Calculated properties

When a bilayer of GaSe-type GaInSe2 (Se-In-Ga-Se from the bottom) on ZrSe2 midway between AbC AbbA and AbC BccB stacking (sites lettered from the bottom, anions in capitals, strained to a common lattice) is calculated with HSE06-D3(BJ) on r2SCAN+rVV10 geometries (remark: not checked against measurements; sensitive to the layer spacing, which this method didn't relax), the energy relative to AbC AbbA stacking is 34.10 meV per unit cell. When a bilayer of GaSe-type Ga2SeTe (Te-Ga-Ga-Se from the bottom) on ZrSe2 in AbC BccB stacking (sites lettered from the bottom, anions in capitals, strained to a common lattice) is calculated with HSE06-D3(BJ) on r2SCAN+rVV10 geometries (remark: not checked against measurements; sensitive to the layer spacing, which this method didn't relax), the energy relative to AbC AbbA stacking is 27.11 meV per unit cell.